Simulation summary

Formula  Space group  Functional  Remark  Result
InP5  Pmc21  r²SCAN+SOC  The undoped crystal's own electrons and holes change the coefficient by 10 μV/K or more up to 10¹⁸ per cm³ at 600 K and up to 10¹⁹ at 900 K, and the second set's often at heavier doping and lower temperature too. Those values hang on the gap, and on giving electrons and holes the same relaxation time. r2SCAN usually makes a gap too narrow. HSE06 gives these bands a gap of 0.90 eV  undoped carriers of each sign (300 K) 9.9e+13 per cm³; undoped carriers of each sign (600 K) 1.7e+17 per cm³; undoped carriers of each sign (900 K) 3.1e+18 per cm³
HgZnS2  P-4m2  HSE06+SOC  -  undoped carriers of each sign (900 K) 2.1e+15 per cm³